monoclinic YScZn$_{4}$ (C2/m); DFT-HSE06; theoretical E$_{g}$: 0.00 eV
Cs2TiF6 (P-3m1), on the lattice of Cs2HfF6; optB88-vdW; theoretical E$_{g}$: 4.84 eV
hexagonal ScCuSn (P6$_{3}$mc), keeping the ScPtSn lattice; DFT-HSE06; theoretical E$_{g}$: 0.00 eV
tetragonal BaPt$_{2}$As (I-42d); DFT-HSE06; theoretical E$_{g}$: 0.00 eV